Calculated properties

ωB97M-V//ωB97X-D3(BJ) predicts that the gas-phase dissociative electron attachment e⁻ + Ir(MeCp)(C2H4) → Ir(C2H4) + MeCp⁻ (remark: not checked against measurements) has a thermodynamic energy threshold E_thr at 0 K of 2.29 eV. B2GP-PLYP-D3(BJ)//ωB97X-D3(BJ) gives the W(CO)(PH3)⁻ + CO⁺ ion-pair channel of gas-phase W(CO)2(PH3) under electron impact (remark: not checked against measurements) a thermodynamic energy threshold E_thr at 0 K of 15.82 eV. ωB97M-V//ωB97X-D3(BJ) gives the gas-phase ion-pair formation e⁻ + PhNMe2 → C7H8N⁺ (SMILES C[N]c1ccccc1) + CH3⁻ + e⁻ (parent molecule: N,N-dimethylaniline) (remark: not checked against measurements) a thermodynamic energy threshold E_thr at 0 K of 10.54 eV. CCSD(T)//ωB97X-D3(BJ) predicts that the gas-phase dissociative ionization e⁻ + PH2(NEt2) → PH2⁺ + NEt2 + 2 e⁻ (remark: not checked against measurements) has a thermodynamic energy threshold E_thr at 0 K of 12.54 eV. B2GP-PLYP-D3(BJ)//ωB97X-D3(BJ) predicts that the gas-phase ion-pair formation e⁻ + TaEtCl4 → TaCl4⁻ + C2H5⁺ + e⁻ (remark: not checked against measurements; a ground state's spin is unsure) has a thermodynamic energy threshold E_thr at 0 K of 8.66 eV. PBE0-D3(BJ)//ωB97X-D3(BJ) gives dissociative electron attachment to gas-phase GeH(vinyl) yielding C2H3⁻ and neutral GeH (remark: not checked against measurements) a thermodynamic energy threshold E_thr at 0 K of 2.58 eV. ωB97M-V//ωB97X-D3(BJ) gives the gas-phase dissociative ionization e⁻ + InH2(NEt2) → InH(NEt2) + H⁺ + 2 e⁻ (remark: not checked against measurements) a thermodynamic energy threshold E_thr at 0 K of 16.52 eV. CCSD(T)//ωB97X-D3(BJ) predicts that the dissociative attachment process e + RuCl(OH) → Cl⁻ + Ru(OH) in the gas phase (remark: not checked against measurements) has a thermodynamic energy threshold E_thr at 0 K of 0.79 eV. ωB97M-V//ωB97X-D3(BJ) predicts that the gas-phase ion-pair formation e⁻ + HfCl3(NHtBu) → HfCl2(NHtBu)⁺ (rearranged) + Cl⁻ + e⁻ (remark: not checked against measurements) has a thermodynamic energy threshold E_thr at 0 K of 8.14 eV. PBE0-D3(BJ)//ωB97X-D3(BJ) predicts that the gas-phase dissociative electron attachment e⁻ + GaCl2(OSiMe3) → GaCl2⁻ + OSiMe3 (remark: not checked against measurements) has a thermodynamic energy threshold E_thr at 0 K of 1.27 eV. r2SCAN-D4//ωB97X-D3(BJ) gives the dissociative attachment process e + CH2FCHF2 → H⁻ + CH2FCF2 in the gas phase (parent molecule: 1,1,2-trifluoroethane) (remark: not checked against measurements) a thermodynamic energy threshold E_thr at 0 K of 3.35 eV. CCSD(T)//ωB97X-D3(BJ) predicts that the gas-phase dissociative electron attachment e⁻ + InOBr → InBr + O⁻ (remark: not checked against measurements) has a thermodynamic energy threshold E_thr at 0 K of 0.90 eV. CCSD(T)//ωB97X-D3(BJ) predicts that the gas-phase dissociative ionization e⁻ + SnH2Cl2 → SnH2Cl + Cl⁺ + 2 e⁻ (remark: not checked against measurements) has a thermodynamic energy threshold E_thr at 0 K of 16.80 eV. B2GP-PLYP-D3(BJ)//ωB97X-D3(BJ) predicts that electron-impact polar dissociation of PbH gas to H⁻ + Pb⁺ (remark: not checked against measurements) has a thermodynamic energy threshold E_thr at 0 K of 8.30 eV. B2GP-PLYP-D3(BJ)//ωB97X-D3(BJ) predicts that the gas-phase ion-pair formation e⁻ + ZrCpH3 → ZrH3⁺ + Cp⁻ + e⁻ (remark: not checked against measurements) has a thermodynamic energy threshold E_thr at 0 K of 10.46 eV. B2GP-PLYP-D3(BJ)//ωB97X-D3(BJ) gives the gas-phase dissociative electron attachment e⁻ + In(CH2tBu)Cl2 → In(CH2tBu)Cl⁻ + Cl (remark: not checked against measurements) a thermodynamic energy threshold E_thr at 0 K of 1.81 eV. CCSD(T)//ωB97X-D3(BJ) predicts that the gas-phase ion-pair formation e⁻ + pyrimidine → C4H3N2⁺ (SMILES [c]1cncnc1) + H⁻ + e⁻ (remark: not checked against measurements) has a thermodynamic energy threshold E_thr at 0 K of 12.97 eV. PBE0-D3(BJ)//ωB97X-D3(BJ) predicts that the gas-phase dissociative electron attachment e⁻ + GaH(OEt) → GaH⁻ + OEt (remark: not checked against measurements; a structure keeps a stray imaginary mode) has a thermodynamic energy threshold E_thr at 0 K of 2.03 eV. r2SCAN-D4//ωB97X-D3(BJ) gives the gas-phase dissociative ionization e⁻ + NbCl5(OH2) → NbCl5⁺ + H2O + 2 e⁻ (remark: not checked against measurements) a thermodynamic energy threshold E_thr at 0 K of 10.64 eV. CCSD(T)//ωB97X-D3(BJ) predicts that the gas-phase dissociative ionization e⁻ + SiEtCl3 → SiEtCl2⁺ + Cl + 2 e⁻ (remark: not checked against measurements) has a thermodynamic energy threshold E_thr at 0 K of 11.96 eV. ωB97M-V//ωB97X-D3(BJ) predicts that the gas-phase dissociative electron attachment e⁻ + Cu(OH)(dmap) → Cu(dmap)⁻ + OH (dmap: 1-dimethylamino-2-propoxo) (remark: not checked against measurements) has a thermodynamic energy threshold E_thr at 0 K of 2.91 eV. ωB97M-V//ωB97X-D3(BJ) predicts that the gas-phase dissociative electron attachment e⁻ + SiMe3(CH2tBu) → SiMe2(CH2tBu)⁻ + CH3 (remark: not checked against measurements) has a thermodynamic energy threshold E_thr at 0 K of 2.91 eV. PBE0-D3(BJ)//ωB97X-D3(BJ) gives the gas-phase dissociative ionization e⁻ + HfCl3(OEt) → HfCl3 + OEt⁺ (rearranged) + 2 e⁻ (remark: not checked against measurements) a thermodynamic energy threshold E_thr at 0 K of 11.58 eV. B2GP-PLYP-D3(BJ)//ωB97X-D3(BJ) gives the gas-phase electron-impact dissociative ionization e + V(OH)3 → V(OH)2⁺ + OH + 2e (remark: not checked against measurements) a thermodynamic energy threshold E_thr at 0 K of 11.44 eV. r2SCAN-D4//ωB97X-D3(BJ) gives the appearance of Cl⁺ from gaseous WHCl3 under electron impact (co-products: WHCl2 + 2 e⁻) (remark: not checked against measurements) a thermodynamic energy threshold E_thr at 0 K of 17.46 eV. CCSD(T)//ωB97X-D3(BJ) gives Cl atom elimination from CF3Cl upon gas-phase electron capture to leave the CF3⁻ anion (remark: not checked against measurements) a thermodynamic energy threshold E_thr at 0 K of 1.91 eV. r2SCAN-D4//ωB97X-D3(BJ) predicts that the gas-phase dissociative electron attachment e⁻ + AlMe2(nPr) → AlMe(nPr)⁻ + CH3 (remark: not checked against measurements) has a thermodynamic energy threshold E_thr at 0 K of 2.44 eV. B2GP-PLYP-D3(BJ)//ωB97X-D3(BJ) gives the gas-phase dissociative ionization e⁻ + CH2(SiCl3)2 → SiCl3CH2 + SiCl3⁺ + 2 e⁻ (parent molecule: bis(trichlorosilyl)methane) (remark: not checked against measurements) a thermodynamic energy threshold E_thr at 0 K of 11.76 eV. CCSD(T)//ωB97X-D3(BJ) gives the appearance of Cl⁺ from gaseous SiHFClI under electron impact (co-products: SiHFI + 2 e⁻) (remark: not checked against measurements) a thermodynamic energy threshold E_thr at 0 K of 17.64 eV. r2SCAN-D4//ωB97X-D3(BJ) gives the gas-phase dissociative ionization e⁻ + 1,2,4,5-C6H2F4 → C6HF4 (SMILES Fc1[c]c(F)c(F)cc1F) + H⁺ + 2 e⁻ (parent molecule: 1,2,4,5-tetrafluorobenzene) a thermodynamic energy threshold E_thr at 0 K of 18.42 eV. ωB97M-V//ωB97X-D3(BJ) predicts that the gas-phase electron-impact dissociative ionization Ni(C2H4) + e⁻ → Ni⁺ + C2H4 + 2e⁻ (remark: not checked against measurements; unsure, as CCSD(T) disagrees) has a thermodynamic energy threshold E_thr at 0 K of 8.56 eV. PBE0-D3(BJ)//ωB97X-D3(BJ) gives the gas-phase dissociative electron attachment e⁻ + SnH2(NMe3) → SnH(NMe3)⁻ (as loosely held pieces) + H (remark: not checked against measurements) a thermodynamic energy threshold E_thr at 0 K of 2.15 eV.